Formula & Symmetry & Case & Method & Remark & Result \\
\hline
CdZnS2 & R3m & (11-20) surface, 6.0 Å film & DFT-LDA & - & electron affinity χ 4.34 eV \\
Ba₃SrO₄ & Pm-3m & - & GGA-PBE & - & electron effective mass 0.51 m_e \\
PdNi₅(100) slab & C2/m & 3.8 Å film & r2SCAN meta-GGA & doubtful: it includes the strain energy of another functional's geometry & surface formation energy 2.27 J/m2 \\
Hf3SnSe2S6 & - & sheet & GGA-PBE & doubtful: the cell and its end members may not have kept one structure & mixing enthalpy ΔH_mix with respect to Sn₂SeS₃ and Hf₂SeS₃ in the same 2D structure 38.60 meV per atom \\